AlHF adsorbed on Al/Co-terminated CoAl(110)
functional: rev-vdW-DF2
nearest-neighbour Al_ads–Co_surf distance: 2.30 angstrom
nearest-neighbour distance from adsorbate Al to surface Al: 2.78 angstrom
nearest-neighbour H_ads–Co_surf distance: 1.53 angstrom
intra-adsorbate Al–F bond length: 1.66 angstrom
intra-adsorbate Al–H bond length: 2.01 angstrom